FeMn2NbO6 [R3] | r2SCAN+U | nearest neighbours (Nb–O) 1.91 Å | nearest neighbours (Fe–O) 1.94 Å | nearest neighbours (Mn–O) 2.09 Å